{"formula": "ordered Al0.25Ga0.75As", "sg": "Pm-3m", "xc": "PBE", "ΔE_mix vs. Fm-3m AlAs and Fm-3m GaAs [meV/atom]": 5.526}